## silicon-rich a-SiN:H ([H] = 13 at.%, cell composition Si₅₂N₅₆H₁₆), reaction Si-Si + NH3 → Si-NH2 + H-Si of one molecule with one Si-Si bond, for a typical Si–Si bond of 2.34 Å, with 3 N and 1 Si neighbors on the attacked atom and 2 N and 2 Si on the leaving atom, whose other bonds make angles of 98°, 118° and 121° with this bond
r2SCAN on r2SCAN+rVV10 geometries results
remark: not checked against measurements; the glass is a bond-switching model; other bonds change too
energy of the molecule beside the bond before it reacts (relative to the free gas and the empty glass): 1.32 eV

## CaMgSi₂O₆ in the amorphous state, reaction Ca-O + HF → Ca-F + H-O of one molecule with one Ca-O bond, one representative site: d(Ca–O) = 2.43 Å, attacked Ca neighbors 7 O, leaving O neighbors 1 Si + 3 Ca, ∠Ca–O–X = 105°, 110°, 117° from this bond
PBE0-D3(BJ) on r2SCAN+rVV10 geometries results
remark: not checked against measurements; a learned potential made the glass; other bonds change too; the search is unsure in glasses with a metal
energy of the molecule beside the bond before it reacts (relative to the free gas and the empty glass): -0.58 eV

## amorphous Si₃₆F₈O₆₈ representing fluorosilicate glass (SiOF) with 7 at.% F, reaction Si-O + H2S → Si-SH + H-O of one molecule with one Si-O bond, for one representative 1.62 Å Si–O bond, attacked Si coordinated by 4 O, leaving O by 2 Si, Si–O–Si angle 142°
PBE0-D3(BJ) on r2SCAN+rVV10 geometries results
remark: not checked against measurements; the glass is a bond-switching model
energy of the molecule beside the bond before it reacts (relative to the free gas and the empty glass): -0.47 eV

## B/P co-doped amorphous silica (3 B and 2 P per 14 Si, Si₂₈B₆P₄O₇₅ supercell), reaction Si-O + HCl → Si-Cl + H-O of one molecule with one Si-O bond, for one representative 1.61 Å Si–O bond, attacked Si coordinated by 4 O, leaving O by 2 Si, Si–O–Si angle 150°
r2SCAN on r2SCAN+rVV10 geometries results
remark: not checked against measurements; the glass is a bond-switching model
energy of the molecule beside the bond before it reacts (relative to the free gas and the empty glass): -0.12 eV

## SrTiO₃ in the amorphous state, reaction Sr-O + NH3 → Sr-NH2 + H-O of one molecule with one Sr-O bond, at one 2.5 Å bond picked as typical, with the attacked Sr bonded to 8 O, and the leaving O to 1 Ti and 4 Sr at angles of 87°, 95°, 104° and 105° to the bond
rev-vdW-DF2 on r2SCAN+rVV10 geometries results
remark: not checked against measurements; a learned potential made the glass; other bonds change too; the search is unsure in glasses with a metal
energy of the molecule beside the bond before it reacts (relative to the free gas and the empty glass): 0.55 eV

## amorphous TiSi2O6, reaction Ti-O + NH3 → Ti-NH2 + H-O of one molecule with one Ti-O bond, at one 1.79 Å bond picked as typical, with the attacked Ti bonded to 5 O, and the leaving O to 2 Ti at an angle of 120° to the bond
r2SCAN+rVV10 results
remark: not checked against measurements; a learned potential made the glass; other bonds change too; the search is unsure in glasses with a metal
energy of the molecule beside the bond before it reacts (relative to the free gas and the empty glass): -0.66 eV

## Si₃₀C₁₀O₅₅H₃₀ model of organosilicate glass (SiCOH) with a methyl-to-silicon ratio of 1:3, reaction Si-CH3 + H2S → Si-SH + CH4 of one molecule with one Si-CH3 bond, single typical site: bond length 1.83 Å, Si under attack with 3 O and 1 C neighbors, departing C with 3 H and 1 Si neighbors and angles to the bond of 110°, 111° and 112°
r2SCAN on r2SCAN+rVV10 geometries results
remark: not checked against measurements; the glass is a bond-switching model
energy of the molecule beside the bond before it reacts (relative to the free gas and the empty glass): -0.19 eV

## LaAlO₃ in the amorphous state, reaction La-O + H2 → La-H + H-O of one molecule with one La-O bond, one La–O bond (2.79 Å, chosen for a low saddle-point energy), La under attack 6-fold coordinated by O, leaving O 4-fold by La at 87°, 127° and 130° to the bond
PBE0-D3(BJ) on r2SCAN+rVV10 geometries results
remark: not checked against measurements; a learned potential made the glass; the search is unsure in glasses with a metal
energy of the molecule beside the bond before it reacts (relative to the free gas and the empty glass): -0.08 eV

## borosilicate glass with four B to 15 Si (modelled as Si30B8O72), reaction B-O + HCl → B-Cl + H-O of one molecule with one B-O bond, at one 1.37 Å bond picked for a low transition state, with the attacked B bonded to 3 O, and the leaving O to 1 B and 1 Si at an angle of 130° to the bond
r2SCAN on r2SCAN+rVV10 geometries results
remark: not checked against measurements; the glass is a bond-switching model
energy of the molecule beside the bond before it reacts (relative to the free gas and the empty glass): -0.24 eV

## ZnSnO₃ in the amorphous state, reaction Zn-O + H2 → Zn-H + H-O of one molecule with one Zn-O bond, one representative site: d(Zn–O) = 2.06 Å, attacked Zn neighbors 5 O, leaving O neighbors 2 Sn + 2 Zn, ∠Zn–O–X = 104°, 109°, 110° from this bond
PBE0-D3(BJ) on r2SCAN+rVV10 geometries results
remark: not checked against measurements; a learned potential made the glass; the search is unsure in glasses with a metal
energy of the molecule beside the bond before it reacts (relative to the free gas and the empty glass): 0.73 eV

## amorphous As2Se3, reaction As-Se + HF → As-F + H-Se of one molecule with one As-Se bond, at one 2.4 Å bond picked as typical, with the attacked As bonded to 3 Se, and the leaving Se to 2 As at an angle of 106° to the bond
rev-vdW-DF2 on r2SCAN+rVV10 geometries results
remark: not checked against measurements; a learned potential made the glass
energy of the molecule beside the bond before it reacts (relative to the free gas and the empty glass): -0.26 eV

## phosphorus-doped oxide (PSG) with 1 P per 8 Si (Si₃₂P₄O₇₄ cell), reaction P-O + H2S → P-SH + H-O of one molecule with one P-O bond, for one representative 1.58 Å P–O bond, attacked P coordinated by 4 O, leaving O by 2 P, P–O–P angle 132°
r2SCAN on r2SCAN+rVV10 geometries results
remark: not checked against measurements; the glass is a bond-switching model
energy of the molecule beside the bond before it reacts (relative to the free gas and the empty glass): 0.65 eV

## amorphous Si₄₆N₃₂C₂₆H₂₈ (SiCN:H, [H] = 21 at.%), reaction Si-N + H2 → Si-H + H-N of one molecule with one Si-N bond, one typical 1.74 Å Si–N bond, bonded neighbours: 2 N and 2 C for the target Si, 3 Si for the outgoing N, whose back-bonds lie at 90° and 129° to the bond
rev-vdW-DF2 on r2SCAN+rVV10 geometries results
remark: not checked against measurements; the glass is a bond-switching model; this glass's gap and easiest reactions may be those of defects
energy of the molecule beside the bond before it reacts (relative to the free gas and the empty glass): 1.54 eV

## amorphous GeSe2, reaction Ge-Se + HF → Ge-F + H-Se of one molecule with one Ge-Se bond, at one 2.44 Å bond picked for a low transition state, with the attacked Ge bonded to 2 Se, and the leaving Se to 2 Ge at an angle of 94° to the bond
rev-vdW-DF2 on r2SCAN+rVV10 geometries results
remark: not checked against measurements; a learned potential made the glass
energy of the molecule beside the bond before it reacts (relative to the free gas and the empty glass): -0.36 eV

## porous methylated silica glass (SiCOH) containing two CH3 groups per three Si (modeled by Si₂₇C₁₈O₄₅H₅₄), reaction Si-CH3 + CH3OH → Si-OCH3 + CH4 of one molecule with one Si-CH3 bond, single typical site: bond length 1.84 Å, Si under attack with 3 O and 1 C neighbors, departing C with 3 H and 1 Si neighbors and angles to the bond of 109°, 111° and 112°
r2SCAN+rVV10 results
remark: not checked against measurements; the glass is a bond-switching model
energy of the molecule beside the bond before it reacts (relative to the free gas and the empty glass): -0.52 eV

## amorphous SiO2 with one OH group to six Si (modelled as Si36O75H6), reaction Si-O + CH3OH → Si-OCH3 + H-O of one molecule with one Si-O bond, at one 1.63 Å bond picked for a low transition state, with the attacked Si bonded to 4 O, and the leaving O to 2 Si at an angle of 138° to the bond
rev-vdW-DF2 on r2SCAN+rVV10 geometries results
remark: not checked against measurements; the glass is a bond-switching model
energy of the molecule beside the bond before it reacts (relative to the free gas and the empty glass): -0.51 eV

## a-Si:H supercell of composition H₁₂Si₁₀₈ (hydrogen atomic fraction 10%), reaction Si-H + HCl → Si-Cl + H2 of one molecule with one Si-H bond, attack on Si at one representative 1.5 Å bond, its nearest-neighbour distances being 1.50 Å to H and 2.33, 2.35 and 2.48 Å to Si, with the outgoing H attached to 1 Si
r2SCAN+rVV10 results
remark: not checked against measurements; a learned potential made the glass; some cells of the glass have a lower form
energy of the molecule beside the bond before it reacts (relative to the free gas and the empty glass): 0.78 eV

## amorphous SiOCN (hydrogen content 11 at.%, cell composition Si₄₀O₄₀N₁₈C₁₀H₁₄), reaction Si-N + CH3OH → Si-OCH3 + H-N of one molecule with one Si-N bond, single representative site, bond length 1.78 Å, nearest neighbors 1 O, 2 N and 1 C for the attacked Si and 3 Si for the leaving N, Si–N–Si angles of 109° and 126° with the breaking bond
r2SCAN on r2SCAN+rVV10 geometries results
remark: not checked against measurements; the glass is a bond-switching model
energy of the molecule beside the bond before it reacts (relative to the free gas and the empty glass): 0.16 eV

## amorphous Zn2SiO4, reaction Si-O + NH3 → Si-NH2 + H-O of one molecule with one Si-O bond, at one 1.6 Å bond picked for a low transition state, with the attacked Si bonded to 4 O, and the leaving O to 1 Si and 1 Zn at an angle of 109° to the bond
r2SCAN+rVV10 results
remark: not checked against measurements; a learned potential made the glass; other bonds change too; the search is unsure in glasses with a metal; includes a lasting rearrangement of the glass
energy of the molecule beside the bond before it reacts (relative to the free gas and the empty glass): -0.88 eV

## WO₃ in the amorphous state, reaction W-O + H2S → W-SH + H-O of one molecule with one W-O bond, for one representative 2.02 Å W–O bond, attacked W coordinated by 5 O, leaving O by 2 W, W–O–W angle 170°
r2SCAN+rVV10 results
remark: not checked against measurements; a learned potential made the glass; other bonds change too; its cells are open ones, with large voids; the search is unsure in glasses with a metal
energy of the molecule beside the bond before it reacts (relative to the free gas and the empty glass): -0.75 eV

## amorphous silicon oxycarbide with 9% C and no H (modelled as Si42C10O64), reaction Si-O + HBr → Si-Br + H-O of one molecule with one Si-O bond, at one 1.63 Å bond picked as typical, with the attacked Si bonded to 4 O, and the leaving O to 2 Si at an angle of 134° to the bond
r2SCAN+rVV10 results
remark: not checked against measurements; the glass is a bond-switching model
energy of the molecule beside the bond before it reacts (relative to the free gas and the empty glass): -0.40 eV

## MgSiO₃ in the amorphous state, reaction Si-O + HBr → Si-Br + H-O of one molecule with one Si-O bond, at one 1.64 Å bond chosen for a low-energy saddle point, where the Si under attack has 4 O neighbours and the leaving O has 2 Si and 1 Mg, its other bonds lying at 124° and 130° to this one
r2SCAN+rVV10 results
remark: not checked against measurements; a learned potential made the glass; other bonds change too; the search is unsure in glasses with a metal
energy of the molecule beside the bond before it reacts (relative to the free gas and the empty glass): 0.93 eV

## Hf₂Si₂O₅N₂ in the amorphous state, reaction Si-N + HBr → Si-Br + H-N of one molecule with one Si-N bond, single site selected for low E_TS, d(Si–N) = 1.78 Å, attacked Si bonded to 2 O + 2 N, leaving N to 1 Si + 3 Hf at θ = 98°, 112°, 136° from this bond
PBE0-D3(BJ) on r2SCAN+rVV10 geometries results
remark: not checked against measurements; a learned potential made the glass; other bonds change too; the search is unsure in glasses with a metal
energy of the molecule beside the bond before it reacts (relative to the free gas and the empty glass): 0.36 eV

## Ta₂O₅ in the amorphous state, reaction Ta-O + CH3OH → Ta-OCH3 + H-O of one molecule with one Ta-O bond, for one representative 1.84 Å Ta–O bond, attacked Ta coordinated by 6 O, leaving O by 2 Ta, Ta–O–Ta angle 145°
r2SCAN on r2SCAN+rVV10 geometries results
remark: not checked against measurements; a learned potential made the glass; other bonds change too; the search is unsure in glasses with a metal; includes a lasting rearrangement of the glass
energy of the molecule beside the bond before it reacts (relative to the free gas and the empty glass): 0.98 eV